Calculated properties

GeNiV (No. 62), (010) face, 7.2 Å film | HSEsol | net magnetic moment μ 0.84 Bohr magnetons per atom